DFT results

hexagonal ScAl3 (scandium trialuminide) [P63/mmc, No. 194] by DFT (r2SCAN) -> unscreened Drude plasma energy 4.99 eV, first (lowest) plasmon energy 15.49 eV, localized surface plasmon resonance quality factor −ε1/ε2 at 633 nm 0.05, percentage of solar radiation absorbed by an opaque slab 39 %, visible light transmission (VLT) through a 10 nm film 16 %, hyperbolic bandwidth 0.00 eV
cubic Pu2C3 (plutonium sesquicarbide) [I-43d, No. 220] by DFT (r2SCAN) -> bulk modulus B0 115 GPa
monoclinic La6GeSb2S3 [C2/m, No. 12] by r2SCAN+rVV10 -> unscreened Drude plasma energy 3.29 eV, minimum unscreened plasma energy over polarizations 3.16 eV, first (lowest) plasmon energy 11.34 eV, percentage of solar radiation absorbed by an opaque slab 65 %, visible light transmission (VLT) through a 10 nm film 49 %, hyperbolic bandwidth 0.00 eV
Ti8Mo2Mn [C2/m] by DFT (r2SCAN) -> magnetic moment 0.0 μB per atom
triclinic Na2FeSnF6 [P1, No. 1] by r2SCAN+U -> V/N 14 Å³ per atom
tetragonal Cu3Sn [I4/mmm, No. 139] by DFT (r2SCAN) -> 3d-projected local density of states at the Fermi level per eV per copper atom 0.071, 5s-projected local density of states at the Fermi level per eV per tin atom 0.056, 5p-projected local density of states at the Fermi level per eV per tin atom 0.39
rhombohedral Cu2PtCl6 [R-3, No. 148] by hybrid DFT (HSE06) -> theoretical VBM–CBM gap 2.0 eV
tetragonal Sr2Pt4Sn3Si [P-4m2, No. 115] by DFT (r2SCAN) -> mean net atomic charge of Sr from Bader analysis 1.44 e, mean net atomic charge of Pt from Bader analysis -1.25 e, mean net atomic charge of Sn from Bader analysis 0.58 e, mean net atomic charge of Si from Bader analysis 0.41 e
tetragonal Sc2TiRh5Si2 [P4/mbm, No. 127] by DFT (r2SCAN) -> mean net atomic charge of Sc from Bader analysis 1.67 e, mean net atomic charge of Ti from Bader analysis 1.50 e, mean net atomic charge of Rh from Bader analysis -1.20 e, mean net atomic charge of Si from Bader analysis 0.57 e
orthorhombic Sr2CrO4 [Pna21, No. 33] by r2SCAN+U -> mean net atomic charge of Sr from Bader analysis 1.62 e, mean net atomic charge of Cr from Bader analysis 1.91 e, mean net atomic charge of O from Bader analysis -1.29 e
rhombohedral Na2BaP2O7 [R32, No. 155] by r2SCAN + spin-orbit coupling -> r2SCAN Eg w/ SOC 4.69 eV
monoclinic RbYTe2O8 [C2/c, No. 15] by DFT (r2SCAN) -> m* of holes at 6° from the normal to (001) 3.6 mₑ, valence-band hole effective mass at an angle of 6° to a 10 mₑ, hole mass along the b-axis 18 mₑ
orthorhombic BaLu2O4 [Pnma, No. 62] by DFT (r2SCAN) -> second-order elastic constant C44 68.6 GPa, second-order elastic constant C55 69.2 GPa, second-order elastic constant C66 64.2 GPa
hexagonal CrIr3 [P63/mmc, No. 194] by DFT (r2SCAN) -> chromium site moment 1.94 μB, iridium site moment -0.31 μB
Ba4Cu3ScO9 [Pm-3n] by DFT (r2SCAN) -> mean net atomic charge of Ba from Bader analysis 1.53 e, mean net atomic charge of Cu from Bader analysis 1.02 e, mean net atomic charge of Sc from Bader analysis 2.06 e, mean net atomic charge of O from Bader analysis -1.25 e
rhombohedral Ba2LuWO6 [R-3m, No. 166] by r2SCAN+U -> energy above the convex hull 6 meV atom⁻¹, mass per unit volume 8.33 g/cm³